Computed values

With r²SCAN, we obtain for the (2$\bar{1}$$\bar{1}$3) surface of Sc$_{8}$HfN$_{6}$ in No. 148 an E$_{surf}$ of 1.67 J/m².

Calculations on the (110) surface of gamma-BaAlF5 in P21 with r2SCAN+rVV10 yield an E$_{surf}$ of 0.65 J/m².

Calculations on the (11$\bar{2}$3) surface of MnFeAl in No. 194 with r²SCAN (remark: perhaps lowered by a distortion) yield an E$_{surf}$ of 1.94 J/m².

Calculations on the (116) surface of chalcopyrite BeGeP$_{2}$ with r²SCAN yield an E$_{surf}$ of 1.23 J/m².